Calculated properties

Calculations on NH3 adsorbed on a full inhibitor layer of (dimethylamino)trimethylsilane (bound by SiMe3(NMe2) → SiC5H14N* + ½ H2; 1.9 per nm²) on bare Ru(0001) (1.57 nm² cell) with r²SCAN+rVV10 yield a closest N···Ru contact, N of the molecule to Ru of the surface of 2.18 angstrom and a total Bader charge of the adsorbed molecule of 0.10 e.